DFT results

In₄YO₆ (I4/mmm) / r2SCAN / net moment: 0.00 μB per atom
TlKSe (P2₁/m) / r²SCAN+rVV10 / net moment: 0.00 μB per atom